{"compound": "Ta6NiSn2", "space_group": "P-62m", "method": "r2SCAN meta-GGA", "formation energy per atom [eV/atom]": -0.04}
{"compound": "PdCoBa2N", "space_group": "P4/mmm", "method": "r2SCAN meta-GGA", "per-atom electron population of the occupied Ba(5p) states": 6.0, "centroid of the occupied Ba 5p PDOS (EF = 0) [eV]": -13.41, "per-atom electron population of the occupied Co(3d) states": 7.6, "centroid of the occupied Co 3d PDOS (EF = 0) [eV]": -2.01, "per-atom electron population of the occupied Pd(4d) states": 9.7, "centroid of the occupied Pd 4d PDOS (EF = 0) [eV]": -2.11}
{"compound": "SnRh5Sc2B2", "space_group": "P4/mbm", "method": "r2SCAN meta-GGA", "per-atom electron population of the occupied Sn(5p) states": 2.8, "centroid of the occupied Sn 5p PDOS (EF = 0) [eV]": -4.18, "per-atom electron population of the occupied B(2p) states": 2.5, "centroid of the occupied B 2p PDOS (EF = 0) [eV]": -4.52}
{"compound": "AgTh2P3O12", "space_group": "Cc", "method": "r2SCAN meta-GGA", "formation energy per atom [eV/atom]": -2.92}